{"formula": "monoclinic HfO2(-111) hydroxylated to 2.3 bridged and 2.3 terminal OH groups/nm²", "case": "surface Hf atom (bonded to 7 O, and to Cl of the adsorbate; 1.8 Å below the adsorbate-free surface's top heavy atom) beside intact adsorbed ZrCl4, 0.76 nm⁻² coverage", "xc": "HSE06 ΔSCF on r²SCAN+rVV10 geometries", "remark": "its lab check passed, but had no case like this; its calibration, in a metal, may not carry over; at best metastable, as a reacted form is lower; a bond of the surface opens; less sure for a transition metal in a compound", "Hf 4f7/2 core-level binding energy (CLBE, from the surface's pre-adsorption vacuum level, aligned to one measured peak) [eV]": 21.45}